Computed values

Task: estimate the optB88-vdW//rev-vdW-DF2 result for AlI3(ads) on (Al,Co)-terminated CoAl(110) with preadsorbed Al (14.3 nm⁻²) (0.91 nm² of surface per periodic cell) (remark: the same calculation in rev-vdW-DF2 missed its lab check on clean surfaces; an adsorbate has partly split; it may split as it lands; a ligand has nearly left the adsorbed molecule).
Answer: change in adsorption energy from the clean surface (positive if weaker) 0.56 eV

Task: estimate the PBEsol result for a (001) superlattice of anatase TiO2 and GeO2 (2 and 1 cation planes in turn, stress-free, space group C2/c, the ideal anatase cell's axes a ≤ b, single domain at 0 K and fixed strain) (remark: the same calculation in r2SCAN+rVV10 missed its lab check).
Answer: mean static permittivity 23.1, static permittivity normal to the layers 15.9, static permittivity along a 26.7, static permittivity along b 26.7 and static permittivity along c 15.9

Task: estimate the ωB97X-D3(BJ) result for the reactant complex of the gas-phase ligand exchange GaF3 + Si(CH3)3(N(CH3)2) → Ga(N(CH3)2)F2 + SiF(CH3)3 (total electron spin 0).
Answer: Ga-F distance (bond that the reaction breaks) 1.77 Å, Ga-F Mayer bond order (bond that the reaction breaks) 0.91, Si-N distance (bond that the reaction breaks) 1.83 Å, Si-N Mayer bond order (bond that the reaction breaks) 0.82, Ga-N distance (bond that the reaction forms) 2.01 Å and Ga-N Mayer bond order (bond that the reaction forms) 0.57

Task: estimate the PBEsol ΔSCF on r2SCAN+rVV10 geometries result for an O atom (in C3NiO3; bonded to C; O-C 1.16 Å; one of 2 alike) of the adsorbed product of the step Ni(CO)4 → Ni(CO)3* + CO* on bare Ir(111) (coverage 0.98 per nm²) (remark: its lab check passed, but had no case like this; the product may have lower forms).
Answer: core-level O 1s binding energy (from the Fermi level, calibrated to one measured line) 531.37 eV

Q: What does PBEsol on HSE06 geometries give for Nb on Zr's site next to interstitial F in monoclinic ZrO2 in P21/c (charge -2, spin 1, about C1 symmetry, nucleus: F with 3 Zr at 2.20 to 2.40 Å and 5 O at 2.30 to 2.53 Å, part of the defect, 3.28 Å from the atom with the most spin)?
A: The net spin on the atom (in its Voronoi cell) is 0.008 electrons.

Task: estimate the optB88-vdW//rev-vdW-DF2 result for the dissociation of adsorbed CCO into adsorbed C2 and O on O-precovered Mo(321) (18.9 O atoms per nm²) (1.11 nm² of surface per periodic cell) (remark: not checked against measurements; the surface itself rearranges; the layer rearranges into a lower form than its reference; an adsorbed state may be short-lived; the layer rearranges into a higher form than its reference, and a lower one may exist; the layer has a lower arrangement that the search missed; may include a further rebuilding of the surface).
Answer: reaction energy (each species adsorbed separately) 0.83 eV

Q: What does HSE06 on r2SCAN geometries give for a Zn atom (bonded to 4 O; 2.44 Å from the defect) at interstitial H (charge -1; as a hydroxyl; nearest metals Ga at 2.3 Å, Zn at 2.4 Å, Zn at 2.6 Å, Zn at 2.7 Å and Zn at 3.0 Å) in amorphous ternary oxide containing gallium and zinc in a mole ratio of 1 to 2 (remark: such values missed their lab check; a learned potential made the glass; metals trap two of the electrons, and in HSE06 such forms are almost never as stable as charge +1; includes a lasting rearrangement of the glass)?
A: The quadrupole coupling C_Q of ⁶⁷Zn is -24.9 MHz.

Q: What does r²SCAN give for an In atom (bonded to 5 O at 2.03 to 2.48 Å) in amorphous 5:1:6 indium-gallium-zinc oxide (pristine structure from quench run 7) (remark: such values missed their lab check, which had only other elements; a learned potential made the glass)?
A: The quadrupole coupling C_Q of ¹¹⁵In is 303 MHz and the field-gradient asymmetry η is 0.53.

Q: What does ωB97M-V//ωB97X-D3(BJ) give for the gas-phase dissociation La(NH2)(OiPr)2 → La(OiPr)2 + NH2 (remark: not checked against measurements)?
A: The bond dissociation energy at 0 K is 3.92 eV.

Task: estimate the r2SCAN+rVV10 result for the tetragonal P42/nmc phase of ZrO2 with Y (12.5% of cation sites) and Si (6.25% of cation sites), charge-balanced by vacancies on 3.12% of the O sublattice (relaxed lattice parameters and positions (zero stress), one Zr26Y4Si2O62 SQS, no configurational averaging) (remark: not checked against measurements; the tetragonal cell is distorted, and is tetragonal only on average).
Answer: Hill bulk modulus 182 GPa and Hill shear modulus 37 GPa

Task: estimate the r²SCAN result for tantalum replacing hafnium neighboring nitrogen replacing oxygen (TaHf–NO) in ordered Hf0.5Zr0.5O2 in Pc (alloy with ordered site occupancies, energetically preferred defect structure taken separately for each charge) (remark: not checked against measurements).
Answer: lowest principal value of the elastic dipole (positive if it expands the crystal) (charge 0) -3.4 eV, middle principal value of the elastic dipole (positive if it expands the crystal) (charge 0) -1.8 eV and highest principal value of the elastic dipole (positive if it expands the crystal) (charge 0) -1.1 eV

Q: What does HSE06 on r2SCAN+rVV10 geometries give for layered hexagonal ZnO co-doped with 4.17 cat% Li and 4.17 cat% Y, held flat (relaxed lattice parameters and positions (zero stress), one Zn44Li2Y2O48 SQS, no configurational averaging) (remark: not checked against measurements)?
A: The energy relative to the wurtzite phase is 106.5 meV per formula unit.

Q: What does r2SCAN molecular dynamics give for one impact of a neutral 25 eV Ne atom on free sheet of graphene (incident along the normal, aimed at a point 0.1 Å from the highest C atom, on a line that passes 0.10 Å from C at the top and 1.36 Å from C at the top, slab at 0 K) (remark: one trajectory, not a mean)?
A: The kinetic energy of the atoms that stay (at the run's end, after 131 fs) is 11.87 eV, the gain in potential energy (at the run's end, after 131 fs) is 10.41 eV and the energy carried off by the damping that stands for the surrounding solid (at the run's end, after 131 fs) is 0.88 eV.

Q: What does rev-vdW-DF2 give for an ordered monolayer of the thiol C6H6S (R-SH → RS* + H*, R = phenyl, H* on a surface anion) on rutile GeO2, clean (110) surface (surface density 2.8 molecules per nm², 1 in each cell) (remark: this kind of calculation missed its lab check; sensitive to the slab's thickness; such changes were mostly too negative)?
A: The change in work function on coating (the step in the vacuum level, with no band bending) is -1.67 eV.

Task: estimate the HISS result for near-interfacial V_O defect containing 2 added F atoms, a-La2O3 on a-SiO2 (at a depth of 0.5 Å in amorphous La2O3 from interface 1) (remark: one site in one model; the same calculation in HSE06 missed its lab check).
Answer: transition level above valence band of amorphous La2O3 (0/-2) 4.19 eV

Q: What does r2SCAN + Landauer transport give for tungsten at the symmetric [-111] tilt boundary Σ7 (321) of fcc copper (dopant on Cu site, 1.05 dopant atoms/nm²) (remark: this method missed its lab check on pure metals' clean boundaries; may not be converged)?
A: The specific resistance added to the clean boundary's is 0.247 fΩ m², the specific resistance is 0.404 fΩ m², the mean electron reflection probability is 31.6 % and the Landauer conductance per area is 0.7834 ×10¹⁵ S/m².